Simulation summary

Hf2CoIr in P4/mmm, No. 123 / r2SCAN / Vzz(Ir) -18.8 ×10²¹ V/m² / Ir quadrupolar asymmetry parameter ηQ 0.00 / magnitude of the Ir quadrupole coupling constant 371 MHz / Ir NQR frequency ν_NQR (highest line) 186 MHz
Mn3Ir in P4/mmm, No. 123 / r2SCAN / Vzz(Ir) -3.37 ×10²¹ V/m² / Ir quadrupolar asymmetry parameter ηQ 0.00 / magnitude of the Ir quadrupole coupling constant 66.4 MHz / Ir NQR frequency ν_NQR (highest line) 33.2 MHz
Mn2F7 in C2/c, No. 15 / r²SCAN+U+rVV10 shifted to the HSE06 gap / long-wavelength refractive index 3.19 / real refractive index (589 nm) 1.22
U2N2Se in P-3m1, No. 164 / r2SCAN / a* coordinate in CIELAB color space 5 / color parameter b* -1 / colour coordinate C* (CIELAB) 6
MgIrO4 in Pnc2, 193Ir Mössbauer spectrum / r2SCAN / Ir quadrupole splitting -4.99 mm/s / Vzz(Ir) -32.3 ×10²¹ V/m² / Ir quadrupolar asymmetry parameter ηQ 0.10
rock-salt lutetium(III) nitride, p-type transport / HSE06 + SOC / thermopower S with 1e+18 carriers/cm³ at 600 K 558 uV/K / thermopower S with 1e+19 carriers/cm³ at 600 K 364 uV/K / thermopower S with 1e+20 carriers/cm³ at 600 K 188 uV/K / thermopower S with 1e+21 carriers/cm³ at 600 K 70 uV/K
LiBaP in P63/mmc, No. 194, p-type transport / HSE06 + SOC / peak relaxation-time-normalized power factor at 600 K with S at least 100 μV K⁻¹ in absolute value 22 ×10¹⁰ W/(m K² s)
Mg2HgTe3 in Cc, No. 9, hydrogen interstitial, optimal growth conditions for forming the defect / r²SCAN+rVV10 with HSE06 band edges / formation energy for EF in the middle of the band gap 1.61 eV